Relaxed structures from a DFT study of SiH3CH3 adsorbed on Ru/Si-terminated CsCl-type RuSi(110) precovered with 3.1 PF3 per nm²

They can include metastable forms and reference structures, such as a clean host or a free molecule. Learned potentials proposed many of the starting structures, and made any amorphous part.

A slab (CF9H6P3Ru32Si33), relaxed in rev-vdW-DF2 with the first 32 atoms held:
84
Lattice="10.1525 0 0 -3.3842 9.5719 0 0 0 27.5" pbc="T T F"
Ru 0.846 1.196 6
Si 3.384 1.196 6
Ru 5.922 1.196 6
Si 8.46 1.196 6
Si 0 3.59 6
Ru 2.538 3.59 6
Si 5.076 3.59 6
Ru 7.614 3.59 6
Ru -0.846 5.982 6
Si 1.692 5.982 6
Ru 4.23 5.982 6
Si 6.768 5.982 6
Si -1.692 8.375 6
Ru 0.846 8.375 6
Si 3.384 8.375 6
Ru 5.922 8.375 6
Si 0 0 8.072
Ru 2.538 0 8.072
Si 5.076 0 8.072
Ru 7.614 0 8.072
Ru -0.846 2.393 8.072
Si 1.692 2.393 8.072
Ru 4.23 2.393 8.072
Si 6.768 2.393 8.072
Si -1.692 4.786 8.072
Ru 0.846 4.786 8.072
Si 3.384 4.786 8.072
Ru 5.922 4.786 8.072
Ru -2.538 7.179 8.072
Si 0 7.179 8.072
Ru 2.538 7.179 8.072
Si 5.076 7.179 8.072
Ru 0.79 1.239 10.132
Ru 2.606 3.538 10.132
Si 0.015 3.61 10.131
Ru 7.664 3.558 10.121
Ru -0.91 6.029 10.127
Ru 4.164 6.022 10.137
Ru 0.901 8.334 10.136
Si 3.375 1.175 10.164
Ru 5.913 1.2 10.172
Si 8.454 1.185 10.169
Si 5.088 3.611 10.155
Si 1.675 5.962 10.157
Si 6.751 5.97 10.158
Si -1.675 8.398 10.158
Si 3.387 8.379 10.189
Ru 5.937 8.363 10.171
Ru 2.543 0.006 12.091
Ru 0.838 4.763 12.064
Ru 5.913 4.805 12.08
Si 1.669 2.372 12.246
Si 6.729 2.456 12.188
Si 3.381 4.777 12.218
Si 8.448 4.766 12.215
Si -0.003 7.179 12.221
Si 5.073 7.164 12.235
Si -3.321 9.554 12.216
Si 1.686 9.563 12.241
Ru 7.656 0.002 12.273
Ru 9.281 2.396 12.322
Ru 4.233 2.386 12.354
Ru -2.518 7.157 12.354
Ru 2.512 7.175 12.352
H -0.706 2.819 13.929
H 4.183 9.48 13.985
Si 8.389 1.363 14.335
P 4.12 2.467 14.56
P -2.469 7 14.554
P 2.462 6.978 14.568
H 7.267 2.089 15.003
H 0.344 0.417 15.323
F 2.751 2.829 15.274
F -1.99 5.662 15.251
F 3.548 6.101 15.315
F 1.192 6.34 15.263
F 4.442 1.181 15.419
F 5.026 3.487 15.354
F 6.355 7.177 15.399
F -1.558 7.988 15.391
F 2.579 8.253 15.497
C 9.533 0.782 15.703
H 9.067 0.001 16.318
H -0.416 1.655 16.344

A slab (CF9H6P3Ru32Si33), relaxed in rev-vdW-DF2 with the first 32 atoms held:
84
Lattice="10.1525 0 0 -3.3842 9.5719 0 0 0 27.5" pbc="T T F"
Ru 0.846 1.196 6
Si 3.384 1.196 6
Ru 5.922 1.196 6
Si 8.46 1.196 6
Si 0 3.59 6
Ru 2.538 3.59 6
Si 5.076 3.59 6
Ru 7.614 3.59 6
Ru -0.846 5.982 6
Si 1.692 5.982 6
Ru 4.23 5.982 6
Si 6.768 5.982 6
Si -1.692 8.375 6
Ru 0.846 8.375 6
Si 3.384 8.375 6
Ru 5.922 8.375 6
Si 0 0 8.072
Ru 2.538 0 8.072
Si 5.076 0 8.072
Ru 7.614 0 8.072
Ru -0.846 2.393 8.072
Si 1.692 2.393 8.072
Ru 4.23 2.393 8.072
Si 6.768 2.393 8.072
Si -1.692 4.786 8.072
Ru 0.846 4.786 8.072
Si 3.384 4.786 8.072
Ru 5.922 4.786 8.072
Ru -2.538 7.179 8.072
Si 0 7.179 8.072
Ru 2.538 7.179 8.072
Si 5.076 7.179 8.072
Ru 5.968 1.161 10.121
Ru 2.478 3.64 10.137
Ru -0.79 5.945 10.136
Ru 4.302 5.935 10.133
Ru 0.782 8.419 10.127
Si 3.369 8.354 10.132
Ru 5.863 8.415 10.133
Ru 0.864 1.187 10.17
Si 3.391 1.217 10.158
Si 8.469 1.206 10.169
Si -0.003 3.585 10.189
Si 5.06 3.572 10.155
Ru 7.609 3.596 10.173
Si 1.705 6.005 10.157
Si 6.786 5.998 10.165
Si -1.708 8.352 10.158
Ru 4.207 2.399 12.08
Ru 2.558 7.19 12.065
Ru 7.609 7.176 12.092
Si 5.091 0.019 12.214
Si 1.705 2.401 12.234
Si 6.695 2.408 12.189
Si -1.686 4.795 12.241
Si 3.393 4.793 12.219
Si -0.002 7.182 12.221
Si 5.088 7.208 12.246
Si -3.345 9.519 12.215
Ru 7.596 0.024 12.321
Ru -0.83 2.346 12.273
Ru 0.835 4.813 12.353
Ru 5.935 4.785 12.354
Ru -0.813 9.558 12.354
H 3.871 9.293 13.926
H -0.768 2.456 13.985
Si 8.279 1.203 14.334
P 2.725 0.006 14.554
P 1.01 4.924 14.569
P 5.829 4.872 14.56
H 7.224 2.021 15.004
F 4.145 0.01 15.255
F 2.22 4.224 15.31
F 5.044 6.051 15.275
F 1.15 6.337 15.266
H 6.482 9.091 15.31
F 2.108 1.202 15.391
F 5.166 3.686 15.362
F 7.155 4.991 15.412
F -1.284 8.392 15.396
F -0.135 4.354 15.501
C 9.203 0.304 15.697
H 9.788 0.999 16.314
H 5.063 9.391 16.336

A slab (CF9H6P3Ru32Si33), relaxed in rev-vdW-DF2 with the first 32 atoms held:
84
Lattice="10.1525 0 0 -3.3842 9.5719 0 0 0 27.5" pbc="T T F"
Ru 0.846 1.196 6
Si 3.384 1.196 6
Ru 5.922 1.196 6
Si 8.46 1.196 6
Si 0 3.59 6
Ru 2.538 3.59 6
Si 5.076 3.59 6
Ru 7.614 3.59 6
Ru -0.846 5.982 6
Si 1.692 5.982 6
Ru 4.23 5.982 6
Si 6.768 5.982 6
Si -1.692 8.375 6
Ru 0.846 8.375 6
Si 3.384 8.375 6
Ru 5.922 8.375 6
Si 0 0 8.072
Ru 2.538 0 8.072
Si 5.076 0 8.072
Ru 7.614 0 8.072
Ru -0.846 2.393 8.072
Si 1.692 2.393 8.072
Ru 4.23 2.393 8.072
Si 6.768 2.393 8.072
Si -1.692 4.786 8.072
Ru 0.846 4.786 8.072
Si 3.384 4.786 8.072
Ru 5.922 4.786 8.072
Ru -2.538 7.179 8.072
Si 0 7.179 8.072
Ru 2.538 7.179 8.072
Si 5.076 7.179 8.072
Ru 0.921 1.144 10.123
Ru 5.979 1.153 10.147
Si 0.004 3.589 10.12
Ru 2.542 3.595 10.067
Si 5.064 3.57 10.135
Ru 7.55 3.627 10.114
Ru -0.897 6.023 10.122
Si 3.408 1.217 10.165
Si 8.473 1.216 10.154
Si 1.672 5.962 10.167
Ru 4.225 5.99 10.183
Si 6.764 5.993 10.176
Si -1.689 8.376 10.176
Ru 0.858 8.369 10.193
Si 3.38 8.376 10.186
Ru 5.897 8.395 10.177
Ru -0.799 2.398 12.042
Ru 4.231 2.429 12.09
Ru 0.812 4.757 12.069
Si 0.016 0.03 12.198
Si 5.082 0 12.242
Si 6.79 2.432 12.209
Si -1.643 4.724 12.238
Si 3.366 4.741 12.196
Si -0.043 7.142 12.219
Si 5.03 7.217 12.208
Si 1.691 2.431 12.254
Ru 5.981 4.778 12.329
Ru 7.579 7.193 12.263
Ru 2.578 0.016 12.351
Ru 7.601 0.062 12.378
Ru 2.523 7.113 12.367
H 5.576 4.568 13.94
H -2.505 7.323 13.961
Si 6.798 5.891 14.345
P 2.26 6.781 14.539
P 2.462 0.313 14.551
P 7.829 0.378 14.562
F 8.236 1.812 15.099
H -1.292 4.596 15.072
F 1.781 5.361 15.056
F 1.405 1.323 15.167
H 5.797 6.593 15.187
F 3.718 0.87 15.329
F 1.217 7.627 15.376
F 5.512 9.14 15.404
F 6.595 0.169 15.528
C 8 5.09 15.544
F 3.472 6.936 15.544
F -1.267 8.683 15.519
H 7.459 4.337 16.138
H -1.78 5.869 16.229

A slab (CF9H6P3Ru32Si33), relaxed in rev-vdW-DF2 with the first 32 atoms held:
84
Lattice="10.1525 0 0 -3.3842 9.5719 0 0 0 27.5" pbc="T T F"
Ru 0.846 1.196 6
Si 3.384 1.196 6
Ru 5.922 1.196 6
Si 8.46 1.196 6
Si 0 3.59 6
Ru 2.538 3.59 6
Si 5.076 3.59 6
Ru 7.614 3.59 6
Ru -0.846 5.982 6
Si 1.692 5.982 6
Ru 4.23 5.982 6
Si 6.768 5.982 6
Si -1.692 8.375 6
Ru 0.846 8.375 6
Si 3.384 8.375 6
Ru 5.922 8.375 6
Si 0 0 8.072
Ru 2.538 0 8.072
Si 5.076 0 8.072
Ru 7.614 0 8.072
Ru -0.846 2.393 8.072
Si 1.692 2.393 8.072
Ru 4.23 2.393 8.072
Si 6.768 2.393 8.072
Si -1.692 4.786 8.072
Ru 0.846 4.786 8.072
Si 3.384 4.786 8.072
Ru 5.922 4.786 8.072
Ru -2.538 7.179 8.072
Si 0 7.179 8.072
Ru 2.538 7.179 8.072
Si 5.076 7.179 8.072
Ru 0.782 1.246 10.119
Ru 2.6 3.544 10.148
Si 0.011 3.609 10.134
Ru -0.846 5.976 10.066
Ru 0.917 8.327 10.122
Si -1.685 8.371 10.121
Ru 5.873 8.406 10.12
Si 3.37 1.176 10.157
Ru 5.9 1.212 10.183
Si 8.446 1.196 10.177
Si 5.074 3.593 10.185
Ru 7.597 3.597 10.182
Si 1.676 5.952 10.157
Ru 4.238 5.97 10.187
Si 6.783 6.008 10.169
Si 3.386 8.373 10.176
Ru -0.848 9.529 12.043
Ru 0.826 4.768 12.085
Ru -2.502 7.213 12.071
Si 1.648 2.355 12.208
Si 6.712 2.433 12.212
Si -1.65 4.83 12.19
Si 3.388 4.783 12.237
Si 5.105 7.225 12.199
Si -3.318 9.548 12.243
Si 1.669 9.557 12.199
Ru 7.614 0.009 12.273
Ru 9.301 2.368 12.324
Ru 2.524 7.147 12.333
Si -0.02 7.179 12.29
Ru 4.178 2.373 12.384
Ru 5.958 4.844 12.373
H -0.774 2.819 13.933
H 4.11 9.485 13.976
Si 8.512 1.246 14.343
P 6.265 5.177 14.542
P 2.39 7.146 14.539
P 3.819 2.117 14.563
F 3.034 0.836 15.063
H 7.471 1.943 15.145
F 6.547 6.641 15.08
H -3.05 9.43 15.108
F 2.94 3.172 15.349
F 7.469 4.49 15.309
F 1.734 5.924 15.292
F 1.592 8.293 15.285
F 3.703 7.256 15.419
C 9.693 0.459 15.572
F 5.011 2.018 15.596
F 5.139 4.807 15.587
H 0.014 1.26 16.162
H 5.739 9.386 16.258

A slab (CF9H6P3Ru32Si33), relaxed in rev-vdW-DF2 with the first 32 atoms held:
84
Lattice="10.1525 0 0 -3.3842 9.5719 0 0 0 27.5" pbc="T T F"
Ru 0.846 1.196 6
Si 3.384 1.196 6
Ru 5.922 1.196 6
Si 8.46 1.196 6
Si 0 3.59 6
Ru 2.538 3.59 6
Si 5.076 3.59 6
Ru 7.614 3.59 6
Ru -0.846 5.982 6
Si 1.692 5.982 6
Ru 4.23 5.982 6
Si 6.768 5.982 6
Si -1.692 8.375 6
Ru 0.846 8.375 6
Si 3.384 8.375 6
Ru 5.922 8.375 6
Si 0 0 8.072
Ru 2.538 0 8.072
Si 5.076 0 8.072
Ru 7.614 0 8.072
Ru -0.846 2.393 8.072
Si 1.692 2.393 8.072
Ru 4.23 2.393 8.072
Si 6.768 2.393 8.072
Si -1.692 4.786 8.072
Ru 0.846 4.786 8.072
Si 3.384 4.786 8.072
Ru 5.922 4.786 8.072
Ru -2.538 7.179 8.072
Si 0 7.179 8.072
Ru 2.538 7.179 8.072
Si 5.076 7.179 8.072
Ru 0.84 1.201 10.088
Ru 5.865 1.23 10.132
Ru 2.598 3.554 10.132
Ru 7.618 3.587 10.088
Ru -0.896 6.026 10.132
Ru 4.171 6.024 10.149
Ru 0.902 8.335 10.148
Ru 5.976 8.331 10.131
Si 3.366 1.176 10.166
Si 8.463 1.201 10.164
Si -0.002 3.586 10.165
Si 5.094 3.607 10.166
Si 1.674 5.959 10.176
Si 6.758 5.959 10.166
Si -1.679 8.399 10.166
Si 3.4 8.401 10.176
Ru 2.528 0.005 12.109
Ru 7.64 0.023 12.092
Ru 9.301 2.396 12.121
Ru 0.836 4.759 12.094
Ru 5.92 4.786 12.108
Si 5.099 0.01 12.218
Si 3.363 4.774 12.213
Si -0.004 7.153 12.224
Si 5.078 7.202 12.207
Si -0.005 0.029 12.273
Si 1.663 2.389 12.27
Ru 4.238 2.383 12.336
Si 6.796 2.395 12.27
Si 8.468 4.761 12.262
Ru -2.53 7.173 12.333
Ru 2.528 7.19 12.366
P 4.209 2.407 14.553
P 2.627 7.148 14.581
P 7.544 7.182 14.551
H 0.893 1.095 15.288
F 4.004 1.057 15.344
F 5.471 2.931 15.346
F 3.124 3.262 15.324
H 8.888 3.295 15.303
F 7.475 5.812 15.332
F 3.725 6.267 15.304
F 6.346 7.892 15.296
F 1.385 6.638 15.411
F -1.433 7.84 15.372
F 2.886 8.486 15.375
H 0.3 4.057 15.672
C -0.476 3.385 16.067
Si 0.23 1.7 16.487
H 9.3 0.769 16.927
H -0.92 3.857 16.955
H 1.253 1.797 17.571

A slab (CF9H6P3Ru32Si33), relaxed in rev-vdW-DF2 with the first 32 atoms held:
84
Lattice="10.1525 0 0 -3.3842 9.5719 0 0 0 27.5" pbc="T T F"
Ru 0.846 1.196 6
Si 3.384 1.196 6
Ru 5.922 1.196 6
Si 8.46 1.196 6
Si 0 3.59 6
Ru 2.538 3.59 6
Si 5.076 3.59 6
Ru 7.614 3.59 6
Ru -0.846 5.982 6
Si 1.692 5.982 6
Ru 4.23 5.982 6
Si 6.768 5.982 6
Si -1.692 8.375 6
Ru 0.846 8.375 6
Si 3.384 8.375 6
Ru 5.922 8.375 6
Si 0 0 8.072
Ru 2.538 0 8.072
Si 5.076 0 8.072
Ru 7.614 0 8.072
Ru -0.846 2.393 8.072
Si 1.692 2.393 8.072
Ru 4.23 2.393 8.072
Si 6.768 2.393 8.072
Si -1.692 4.786 8.072
Ru 0.846 4.786 8.072
Si 3.384 4.786 8.072
Ru 5.922 4.786 8.072
Ru -2.538 7.179 8.072
Si 0 7.179 8.072
Ru 2.538 7.179 8.072
Si 5.076 7.179 8.072
Ru 0.854 1.191 10.09
Ru 5.979 1.163 10.132
Ru 2.484 3.634 10.133
Ru 7.559 3.629 10.148
Ru -0.795 5.94 10.133
Ru 4.289 5.941 10.15
Ru 0.841 8.379 10.09
Ru 5.862 8.412 10.133
Si 3.383 1.192 10.167
Si 8.477 1.217 10.167
Si -0.013 3.567 10.166
Si 5.06 3.564 10.176
Si 1.703 6.007 10.168
Si 6.787 6.006 10.177
Si -1.688 8.379 10.167
Si 3.365 8.358 10.167
Ru -0.835 2.387 12.109
Ru 4.206 2.373 12.094
Ru -2.527 7.208 12.094
Ru 2.54 7.179 12.111
Ru -0.839 9.569 12.128
Si 6.746 2.383 12.219
Si -1.689 4.811 12.223
Si 3.381 4.764 12.209
Si 5.097 7.191 12.21
Si 0.032 0.006 12.267
Si 5.053 -0.001 12.276
Ru 7.609 0.01 12.335
Si 1.696 2.363 12.268
Ru 0.836 4.792 12.337
Si -0.007 7.204 12.276
Ru 5.935 4.776 12.365
P 0.89 4.738 14.556
P 5.839 4.839 14.581
P 4.287 9.555 14.555
F 7.912 1.333 15.334
F 2.061 3.982 15.302
F -0.308 4.078 15.342
F 4.697 5.67 15.294
F 5.371 8.689 15.311
F 5.653 3.5 15.391
F 7.055 5.426 15.396
F 0.97 6.088 15.37
F 3.028 9.056 15.364
H 2.144 0.474 15.592
H -1.827 8.396 15.907
C -1.203 9.209 16.307
H -0.164 8.85 16.351
H 0.17 0.675 17.918
Si 1.577 0.18 18.006
H 2.431 1.285 18.535
H -1.765 8.614 18.971

A slab (F9P3Ru32Si32), relaxed in rev-vdW-DF2 with the first 32 atoms held:
76
Lattice="10.1525 0 0 -3.3842 9.5719 0 0 0 27.5" pbc="T T F"
Ru 0.846 1.196 6
Si 3.384 1.196 6
Ru 5.922 1.196 6
Si 8.46 1.196 6
Si 0 3.59 6
Ru 2.538 3.59 6
Si 5.076 3.59 6
Ru 7.614 3.59 6
Ru -0.846 5.982 6
Si 1.692 5.982 6
Ru 4.23 5.982 6
Si 6.768 5.982 6
Si -1.692 8.375 6
Ru 0.846 8.375 6
Si 3.384 8.375 6
Ru 5.922 8.375 6
Si 0 0 8.072
Ru 2.538 0 8.072
Si 5.076 0 8.072
Ru 7.614 0 8.072
Ru -0.846 2.393 8.072
Si 1.692 2.393 8.072
Ru 4.23 2.393 8.072
Si 6.768 2.393 8.072
Si -1.692 4.786 8.072
Ru 0.846 4.786 8.072
Si 3.384 4.786 8.072
Ru 5.922 4.786 8.072
Ru -2.538 7.179 8.072
Si 0 7.179 8.072
Ru 2.538 7.179 8.072
Si 5.076 7.179 8.072
Ru 0.905 1.161 10.132
Ru 5.928 1.192 10.089
Ru 2.48 3.63 10.148
Ru 7.562 3.633 10.132
Ru -0.789 5.942 10.148
Ru 4.282 5.938 10.132
Ru 0.788 8.409 10.132
Ru 5.916 8.38 10.089
Si 3.402 1.214 10.165
Si 8.458 1.193 10.165
Si -0.018 3.565 10.174
Si 5.064 3.565 10.167
Si 1.709 6.007 10.177
Si 6.779 6.005 10.165
Si -1.711 8.355 10.166
Si 3.387 8.38 10.167
Ru 7.615 0.003 12.126
Ru 4.229 2.385 12.109
Ru 9.29 2.367 12.091
Ru 2.557 7.202 12.095
Ru 7.605 7.178 12.108
Si 1.675 2.387 12.214
Si 3.389 4.813 12.214
Si 8.46 4.766 12.214
Si 0.025 7.193 12.215
Si 5.106 0.006 12.269
Si 10.126 -0.001 12.271
Si 6.776 2.369 12.272
Ru 5.922 4.78 12.333
Si 5.072 7.21 12.267
Ru -0.849 9.565 12.333
Ru 0.842 4.786 12.363
P 0.84 4.758 14.581
P 5.893 4.769 14.551
P -0.878 9.535 14.55
F 1.997 1.228 15.349
F 5.308 3.51 15.303
F -0.021 3.679 15.34
F 5.094 5.875 15.343
F -1.762 8.453 15.287
F 2.194 4.537 15.366
F 7.248 4.886 15.354
F 0.347 6.027 15.382
F 0.455 9.308 15.363
